DFT results

formula & symmetry & case & experiment & functional & remark & static dielectric constant \\
\hline
triclinic PbZr3Sr4O12 & P-1 & - & - & DFT (r2SCAN) & - & 30.1 \\
Cd2SiS4 & I-42m & +3% uniaxial strain along [100], other dimensions held & - & DFT (r2SCAN) & - & 8.8 \\
monoclinic Si2SO3 & C2 & - & - & DFT (r2SCAN) & - & 4.7 \\
monoclinic Zn2SrF6 & C2/m & - & - & DFT (PBEsol) & - & 8.3 \\
α-cristobalite GeO2 & - & biaxially strained by +1% in the (110) plane & unstrained GeO2 (phase not stated): static permittivity 7.44 (in the basal plane, 298 K, infrared) & DFT (r2SCAN) & - & 5.3 \\
tetragonal V2ScYO8 & I-4 & biaxially strained by -1.5% in the (001) plane & - & DFT (r2SCAN) & - & 19.2 \\
monoclinic Al2SSe2 & Cc & biaxially strained by +2% in the (010) plane & - & DFT (PBEsol) & - & 9.3 \\
zinc-blende BP & - & uniaxial strain ε = +2% along [110] & unstrained BP (cubic, F-43m): static permittivity 11 (298 K) & r2SCAN+D3(BJ)-ATM & - & 8.8 \\
monoclinic K2HSI & P2_1/m & - & - & DFT (PBEsol) & - & 6.6 \\
tetragonal ordered Mg0.5Hg0.5S & I-42d & - & - & DFT (PBEsol) & doubtful & 11.7 \\
Mg3Cd2ZnTe6 & P-4m2 & - & - & DFT (PBEsol) & - & 9.7 \\
triclinic Al2ZnSeTe3 & P1 & -2.25% strain along [001], no Poisson relaxation & - & DFT (PBEsol) & - & 10.8 \\
orthorhombic CaSeO4 & Pmn2_1 & - & - & DFT (PBEsol) & - & 7.5 \\
Sn4RuP4 & P1 & - & - & DFT (PBEsol) & doubtful & 26.1 \\
BaCaCO3F2 & P63/mmc & - & - & r2SCAN+D4 & - & 15.1 \\
CsRb2ReO4 & I-4 & +2.4% biaxial strain in the (001) plane, other dimensions held & - & DFT (r2SCAN) & - & 10.0 \\